Calculated properties

Task: estimate the rev-vdW-DF2 result for O2* → 2 O* on Si-terminated IrSi(011) (b < a < c setting) (remark: this method missed its lab check; it probably has a faster way to split).
Answer: reaction barrier measured from the adsorbed reactant 0.01 eV and saddle-point energy with respect to the gaseous reactant -2.22 eV

Task: estimate the RPBE ΔSCF on r2SCAN+rVV10 geometries result for a Si atom (bonded to 2 H and 2 N) of intact adsorbed SiH2(NHtBu)2 on bare CoSi2(111), ending in a Si-Co-Si trilayer (coverage 0.91 per nm²) (remark: not checked against measurements; at best metastable, as a reacted form is lower).
Answer: core-level Si 2p3/2 binding-energy shift (relative to Si bonded to 2 H and 2 N in gaseous SiH2(NHtBu)2, after adding the adsorbate-free surface's work function) -0.05 eV

Q: What does optB88-vdW//rev-vdW-DF2 give for on Mo(111), the step SiH3OC(CH3)(CHC(CH3)(O))(a) → acac(a) + SiH3(a) (acac: acetylacetonate) (remark: the same calculation in rev-vdW-DF2 missed its lab check; a lower, chelated state may have been missed; it probably has a faster way to split; only an estimate, as no saddle converged)?
A: The reaction barrier measured from the adsorbed reactant is 0.04 eV.

Q: What does PBEsol + defect scattering theory give for the point defect Rh_Ni in nickel monoaluminide in Pm-3m (remark: not checked against measurements)?
A: The residual resistivity increase per at.% of defects, dilute limit is 2.24 μΩ cm per at.%.

Q: What does PBE0-D3(BJ)//ωB97X-D3(BJ) give for gaseous SnH(OH)2 (name: hydridodihydroxotin) (remark: not checked against measurements)?
A: The vertical IE is 8.61 eV, the adiabatic ionization energy is 7.67 eV, the vertical first electron affinity is 1.60 eV, the EA_ad is 2.28 eV and the anion vertical detachment energy is 3.02 eV.

Q: What does scalar-relativistic r2SCAN give for a single gas-phase pair of neutral Cl and Zn atoms (classical trajectories on the repulsive branch of the lowest potential curve found, Zn impinging on stationary Cl, laboratory impact energy) (remark: not checked against measurements)?
A: The cross-section for nuclear stopping at an energy of 284 eV is 412 eV Å², the cross-section for nuclear stopping at an energy of 853 eV is 727 eV Å², the cross-section for nuclear stopping at an energy of 2844 eV is 1280 eV Å² and the cross-section for nuclear stopping at an energy of 8533 eV is 1830 eV Å².

Task: estimate the DD-PBE0 on HSE06 geometries result for the V_O-V_O associate in corundum (alumina) (charge +1, spin 1/2, about Ci symmetry, nucleus: Al with 5 O at 1.80 to 1.97 Å, 2.92 Å from the atom with the most spin, mean of 2 alike).
Answer: ²⁷Al CQ 5.18 MHz and atomic spin population (Voronoi partitioning) 0.080 electrons

Task: estimate the r2SCAN-D4//ωB97X-D3(BJ) result for SH⁻ formation from AsH2(SH) by gas-phase DEA with loss of neutral AsH2 (remark: not checked against measurements).
Answer: reaction threshold energy from thermochemistry at 0 K 0.29 eV

Task: estimate the r2SCAN+rVV10 result for the reaction OH* + EtSH → SEt* + H2O (surface group's replacement) on hydroxylated MgO(111) (bridging OH coverage 13.1 nm⁻²) (lateral cell area of 0.91 nm²).
Answer: zero-point energy correction to the adsorption energy before reaction 0.01 eV

Q: What does ωB97M-V//r2SCAN+rVV10 give for the ligand transfer F* + SiCl2(CH3)2 → Cl* + SiFCl(CH3)2, which hands Cl to a top Y atom (originally bonded to 3 O and 3 F) on fluorinated (111) facet of bixbyite Y2O3 carrying 3.1 F per square nanometre (A = 1.94 nm² per surface cell) (remark: not checked against measurements)?
A: The E_ads before reaction (negative = bound) is -0.81 eV, the energy of the separated products relative to the separated reactants is -0.48 eV, the final-state energy before desorption, relative to the separated reactants is -1.40 eV and the desorption energy of the product molecule is 0.92 eV.

Q: What does r2SCAN ΔSCF on r2SCAN+rVV10 geometries give for a Hf atom (in Cl3GaHHfO2; bonded to O and 3 Cl, and to O of the surface) of the adsorbed product of the step Ga-O-H* + HfCl4 → Ga-O-HfCl3* + HCl (earlier: GaMe3 binds at O-H and loses Me as CH4, then H2O replaces the grafted group's Me with OH, releasing CH4 (twice)) on α-cristobalite SiO2 (101) with silanol number αOH = 4.9 nm⁻² (single silanols) (surface coverage 0.61 nm⁻²) (remark: not checked against measurements; the product may have lower forms; less sure for a transition metal in a compound)?
A: The Hf 4f7/2 core-level shift with respect to Hf bound to 4 Cl atoms in gaseous HfCl4 is -1.63 eV, the Hf 4f7/2 BE shift, initial-state part (reference: Hf bonded to 4 Cl in gas-phase HfCl4) is -1.04 eV and the electronic relaxation part of the hafnium 4f7/2 XPS shift, referenced to Hf attached to 4 Cl in HfCl4 vapour is -0.59 eV.

Q: What does LAK on r2SCAN geometries give for a Ga atom (bonded to 4 O; 2.50 Å from the defect) at an O vacancy holding two H (charge +2; as one H on metal and a hydroxyl; the missing O was bonded to 2 In and 1 Ga; nearest metals Ga at 1.9 Å, In at 2.1 Å, In at 2.2 Å, Ga at 3.2 Å and Ga at 3.2 Å) in amorphous In-Ga-Zn oxide (In:Ga:Zn = 1:3:2) (remark: such values missed their lab check; a learned potential made the glass)?
A: The C_Q (e²qQ/h) of ⁷¹Ga is -27.9 MHz.

Task: estimate the r2SCAN+rVV10 result for the reaction Si-CH3 + NH3 → Si-NH2 + CH4 of one molecule with one Si-CH3 bond in non-crystalline SiC hydrogenated to 42 at.% H (cell formula Si40C44H60) (at one 1.89 Å bond picked as typical, with the attacked Si bonded to 4 C, and the leaving C to 3 H and 1 Si at angles of 104°, 109° and 122° to the bond, at the transition state) (remark: the glass is a bond-switching model).
Answer: imaginary normal-mode frequency with the remainder of the glass matrix immobilized 769 1/cm, distance between the attacked Si and the leaving C 2.66 Å, interatomic distance from the attacked Si center to the N of the reacting molecule 1.93 Å, distance of the transferred hydrogen atom from the molecule's nitrogen atom 1.12 Å and C(leaving)–H(transferred) distance 1.57 Å

Q: What does ωB97M-V//PBE0-D3(BJ) give for the gas-phase reaction Bi(OtBu)3 + NH3 → Bi(NH2)(OtBu)2 + tBuOH (remark: not checked against measurements)?
A: The reaction enthalpy ΔHr at T = 298 K is 36.3 kJ/mol, the ΔG_rxn at 298 K and 1 bar is 24 kJ/mol, the ΔG_rxn at 500 K and 1 bar is 13 kJ/mol and the ΔG_rxn at 700 K and 1 bar is 1 kJ/mol.

Q: What does B2GP-PLYP-D3(BJ)//ωB97X-D3(BJ) give for the gas-phase dissociation ZnMe(NEt2) → Zn(NEt2) + CH3 (remark: not checked against measurements)?
A: The BDE(0 K) is 3.21 eV.

Q: What does HSE06 give for O_Se in a penta-PdSe2 single layer without substrate?
A: The q at EF = E_VBM + Eg/2 is 0.00 e and the only stable charge state q is 0.00 e.

Q: What does DD-RSH-CAM give for the point defect Sc_Ge in GeSi3 in P-4m2 (atomically ordered alloy) (remark: this method missed its lab check)?
A: The upper limit of the stable charge-state range is 1 e and the lower limit of the stable charge states is -1 e.

Task: estimate the PBEsol result for wurtzite-type GaN with scandium substituted on 50% of the cation sites (+1% biaxially strained (0001) film, disorder represented by a single Ga24Sc24N48 SQS, concerted polarization flip through the flat-layered hexagonal structure) (remark: the same calculation in r2SCAN+rVV10 missed its lab check; real films switch at far lower fields).
Answer: forward-switching intrinsic Ec, from the steepest gradient of the energy–polarization path 11.5 MV/cm and ideal coercive field from the steepest point of the switching energy profile, backward 11.4 MV/cm

Q: What does ωB97X-D3(BJ) give for the gas-phase abstraction Cu(iPr-amd) + CH3 → Cu(CH3CH(CH3)NC(CH2)NCH(CH3)CH3) + CH4 (iPr-amd: N,N'-diisopropylacetamidinate)?
A: The molar activation entropy from infinitely separated reactants along the doublet reaction path at 1 bar and 298 K is -141.1 J/(mol K) and the zero-point energy correction to the activation enthalpy from separated reactants (doublet pathway) is -2.5 kJ/mol.

Q: What does B2GP-PLYP-D3(BJ)//ωB97X-D3(BJ) give for the gas-phase dissociative ionization e⁻ + Ga(MeCp)Me → GaMe⁺ + MeCp + 2 e⁻ (remark: not checked against measurements)?
A: The reaction threshold energy from thermochemistry at 0 K is 9.03 eV.

Q: What does r2SCAN+rVV10 give for Fe adatom on a free-standing 1T-HfS2 monolayer containing a single top-layer S vacancy (at the top of the penetration barrier)?
A: The z coordinate relative to the sheet's mid-plane is -0.10 Å, the Bader partial charge of iron is -0.05 e, the shortest Fe–S interatomic distance is 2.38 Å, the shortest Fe–Hf interatomic distance is 2.48 Å and the energy penalty for distorting the sheet is 0.39 eV.

Task: estimate the rev-vdW-DF2 result for Si2Cl6 adsorbed on Si-terminated TiSi2(111) (Strukturbericht C54).
Answer: d(Cl–Si) in the adsorbate 2.05 Å and Si–Si bond distance in the adsorbate 2.37 Å

Q: What does LAK on r2SCAN geometries give for a Zn atom (neighbours O at 2.03, 2.05, 2.06 and 2.08 Å; H at 1.82 Å; nearest metal Zn at 2.97 Å; 1.82 Å from the defect) at interstitial H (charge 0; as H on metal; nearest metals Zn at 1.8 Å, Zn at 1.8 Å, Zn at 2.9 Å, Zn at 3.1 Å and In at 3.6 Å) in indium zinc oxide (amorphous, 1 In per 1 Zn) (remark: a learned potential made the glass; this form is never the stable one in HSE06)?
A: The Ns↑ − Ns↓ in the atom's PAW sphere is -0.009 electrons, the atomic p spin population (PAW sphere) is 0.005 electrons and the d contribution to the atomic spin moment inside the PAW sphere is 0.055 electrons.

Task: estimate the scalar-relativistic r2SCAN result for an isolated pair of neutral Ar and Tl atoms (lowest electronic state found, the interaction energy over the bare nuclei's repulsion) (remark: not checked against measurements; lacks spin-orbit coupling, which matters here).
Answer: screening function χ at an internuclear separation of 1.6 Å 0.00141, screening function χ at an internuclear separation of 1.8 Å 0.000789, screening function χ at an internuclear separation of 2 Å 0.000438, screening function χ at an internuclear separation of 2.2 Å 0.000239, screening function χ at an internuclear separation of 2.4 Å 0.000126 and screening function χ at an internuclear separation of 2.6 Å 6.22e-05

Q: What does B2GP-PLYP-D3(BJ)//ωB97X-D3(BJ) give for gaseous Ni(MeCp)(allyl) (name: (allyl)(methylcyclopentadienyl)nickel) (remark: not checked against measurements; the double hybrid and the other functionals disagree; spin-contaminated)?
A: The vertical IE is 7.74 eV and the anion vertical detachment energy is 1.76 eV.

Q: What does transition-state theory on rev-vdW-DF2//r2SCAN+rVV10 (no better than guessing on published processes) give for the initial uptake of MoCl5 after the inhibitor 1-octanethiol (100 Pa; a layer with a one-molecule gap in each cell wherever it stays) on pristine Mo(110) compared to a-SiO2 with a surface OH density of 4.1 per nm² (precursor partial pressure 10 Pa) (remark: this method missed its lab check on sticking probabilities; first steps on ideal surfaces, not a film's selectivity; one patch of a glass that a learned potential made; the slab has a lower form; this approach missed its lab check on selectivity; uptake on Mo(110) is rough; uptake on SiO2 may be too low)?
A: The log10 of the uptake rate ratio of Mo(110) to SiO2 at 250 °C is -3.2, the log10 of the uptake rate ratio of Mo(110) to SiO2 at 400 °C is -2.6 and the log10 of the uptake rate ratio of Mo(110) to SiO2 at 550 °C is -2.2.

Q: What does RPBE on rescaled r2SCAN geometries give for an unsupported (001) film with a thickness of 0.78 nm, made of molybdenum disilicide in I4/mmm (6-atomic-layer slab, both surfaces Si-terminated, unrelaxed spacing of 1.29 Å to the subsurface Mo layer, ordered O adlayer (9.7 atoms/nm²) on the top surface, T = 300 K, transport along [110]) (remark: not checked against measurements; partly reconstructed from the ideal cut)?
A: The Sharvin conductance per unit width is 2.72 G₀/nm, the Sharvin conductance per unit area is 0.268 ×10¹⁵ S/m², the conductance per unit cross section relative to bulk in the ballistic limit is 2.31 and the electrical conductivity normalized to the bulk value for the same constant relaxation time is 1.31.

Q: What does r²SCAN give for an O atom (bonded to 2 In, 1 Ga and 2 Zn; to 1 In, 1 Ga and 2 Zn without the defect; 3.50 Å from the defect) at an O vacancy holding one H (charge -1; as H on metal; the missing O was bonded to 1 In, 1 Ga and 2 Zn; nearest metals In at 1.9 Å, Ga at 1.9 Å, Zn at 2.4 Å, Zn at 2.4 Å and Zn at 3.4 Å) in amorphous In-Ga-Zn-O (In:Ga:Zn = 2:1:3) (remark: such values missed their lab check; a learned potential made the glass; it may ionize in a larger cell; metals trap two of the electrons, and in HSE06 such forms are almost never as stable as charge +1)?
A: The ¹⁷O quadrupole coupling constant (C_Q) is -3.28 MHz and the EFG asymmetry parameter η is 0.33.

Task: estimate the rev-vdW-DF2 result for the dissociation of adsorbed AlH(CH3) into adsorbed AlH and CH3 on the Al-terminated Al3Ta(110) surface (remark: this method puts whole depositions too far uphill).
Answer: reaction energy relative to isolated adsorbed species, without coadsorbate interactions 0.71 eV

Task: estimate the ωB97M-V//ωB97X-D3(BJ) result for the gas-phase reaction GeBr2I⁻ → GeBr2 + I⁻ (remark: not checked against measurements).
Answer: D(0 K) 1.68 eV

Q: What does B3LYP-D4/C-PCM give for the second intermediate in the aqueous cleavage of the Si-Ge bond of SiH(OH)2-GeH3 (a cluster model of SiGe) by water (3 further explicit waters, in pure water, associative path; at this point: with the bond broken and a new group on the center)?
A: The length of the Si–Ge bond to the leaving group is 4.153 Å.

Q: What does TASK on r2SCAN+rVV10 geometries give for a short-circuited Pt(111)/wurtzite Al0.67Sc0.33N(0001)/Pt(111) capacitor (8 cation planes thick, ordered alloy with zigzag chains of the rarer cation, fcc Pt strained to fit the film, abrupt single-domain model, with Si in place of all the outermost cations at its top interface) (remark: not checked against measurements; an electrode reconstructed; such voltages were far off in lab checks, mostly with the wrong sign)?
A: The Vbi at D = 0 (top electron barrier minus bottom) is 0.18 V.